Computed values

A Ni substitutional on Mn in AlB2-type manganese diboride (1 out of 8) was studied in PET-OMat-S (machine-learned potential), where its substitution energy equals 1.69 eV.

A P substitutional on Si (next to 4 Si) in GeSi$_{3}$ (P$\bar{4}$m2, No. 115) (1 out of 24) was studied in r²SCAN, where its substitution energy equals 0.42 eV.

An Ag substitutional on Re in Re$_{2}$C (P6$_{3}$/mmc, No. 194) (1 out of 16) was studied in MACE-MPA-0 (machine-learned potential), where its substitution energy equals 2.67 eV.

Sn substituting for Al in Sc2InAlO6 (R3) (1 in 4) was studied in LDA (remark: doubtful), where its substitution energy equals 5.53 eV.